First-principles data

With PET-OMAD-S (machine-learned potential), we obtain for TaTcIrIn (P4₂/mmc) a shear modulus (Hill average) of 100.1 GPa, a Young's modulus (Hill average) of 262.7 GPa, an elastic constant C11 of 366.2 GPa, an elastic constant C12 of 152.2 GPa, an elastic constant C13 of 177.5 GPa and an elastic constant C33 of 355.6 GPa.